- orthorhombic cesium potassium titanium fluoride Cs2KTiF6 (space group Immm): r2SCAN+SOC spin magnetisation 0.06 T
- cubic Cr-Ir-Al compound CrIrAl2 (space group Fm-3m): r2SCAN+SOC spin magnetisation 0.69 T
- MnCo5Ga2 (space group I4/mmm): r2SCAN+SOC spin magnetisation 1.31 T
- cubic Zr-Fe-Sn compound ZrFe4Sn (space group F-43m): r2SCAN+SOC spin magnetisation 1.26 T
- cubic manganese cobalt boride Mn2Co21B6 (space group Fm-3m): r2SCAN+SOC spin magnetisation 1.50 T
- BaRh2 (space group Fd-3m): r2SCAN+SOC spin magnetisation 0.11 T
- FeNi12Al3 (space group P4/mmm): r2SCAN+SOC spin magnetisation 0.53 T
- cubic niobium cobalt carbide Nb3Co3C (space group Fd-3m): r2SCAN+SOC spin magnetisation 0.55 T
- CuMn4GaSe8 (space group F-43m): r2SCAN+SOC spin magnetisation 0.62 T
- cubic Nb-V-Rh compound Nb6VRh (space group Pm-3): r2SCAN+SOC spin magnetisation 0.16 T
- orthorhombic GdI3·9H2O (space group Pmmn): r2SCAN+SOC spin magnetisation 0.21 T
- cubic Sc-Mn-Co compound ScMnCo4 (space group F-43m): r2SCAN+SOC spin magnetisation 1.51 T